Computed values

WC gives the (100) Fe2BaPAs surface in I4mm (slab thickness = 3.8 Å) (remark: doubtful) an E_vac − E_CBM of 3.98 eV.